Computed values

| crystal | symmetry | method | isotropic shear modulus μ (Hill approximation) [GPa] | E_VRH [GPa] | max. Γ phonon freq. (computed cell) [cm-1] | isotropic Poisson ratio (VRH) | aggregate compressional wave velocity V_P [km/s] | isotropic aggregate V_S [km/s] |
|---|---|---|---|---|---|---|---|---|
| RbTl3La2In2O8 | C2/m | MACE-MPA-0 (machine-learned potential) | 27.67 | 74.13 | 449.8 | 0.339 | 3.857 | 1.902 |